Calculated properties

## Na$_5$Os$_3$O$_{12}$ in P31m
DFT-r2SCAN results
electronic density of states at the Fermi level N(E$_F$): 0.18 per eV per atom

## YPdB$_4$ in I4/mmm
DFT-r2SCAN results
electronic density of states at the Fermi level N(E$_F$): 0.22 per eV per atom

## NiPdAs in P-62m
DFT-r2SCAN results
electronic density of states at the Fermi level N(E$_F$): 0.62 per eV per atom

## PdAuSb in I4mm
DFT-r2SCAN results
electronic density of states at the Fermi level N(E$_F$): 0.35 per eV per atom